Calculated properties

Compound, Space group, Method, Result, experiment
hexagonal HfRe2, P63/mmc, PBE, formation energy -0.39 eV/atom, -
cubic HgGa2O4, Fd-3m, r²SCAN+rVV10, bulk modulus B0 181 GPa, -
monoclinic BiHgOS, C2/m, r²SCAN+D4, formation energy -0.74 eV/atom, -
TlAuS2, Pnnm, r2SCAN, magnetic moment 0.00 μ_B/atom, -
monoclinic Na3Ni2AlO6, C2, r²SCAN+U, V/N 9.7 A^3/atom, -
trigonal Ta3SI4Br3, P3m1, r²SCAN+D3, density 7.13 g/cc; ΔE vs. competing phases 38 meV atom⁻¹, -
orthorhombic La3SbSe3, P2221, HSEsol, calculated band gap 0.23 eV, -
Na2ZrWN4, I-4, G₀W₀@r²SCAN, "calculated direct–fundamental quasiparticle gap difference (G₀W₀, electron–hole interaction neglected) 0.10 eV", -
monoclinic As2O3, P21/c, PBE, calculated minimum direct band gap 4.20 eV, "As2O3 (monoclinic, P21/c): band gap = 4.0 eV"
Li2FeS2, P3m1, r2SCAN, formation energy -1.06 eV/atom, -
Li4CoO2F3, R-3m, r²SCAN+rVV10, formation energy -2.64 eV/atom, -
hexagonal LaPtIn, P-62m, r²SCAN+rVV10, V/N 23.6 A^3/atom, -